{"formula": "rutile TiO2", "case": "at 7.5 GPa", "xc": "CHGNet 0.3.0 (machine-learned potential)", "enthalpy with the P21/c phase taken as zero [meV per atom]": -10.68}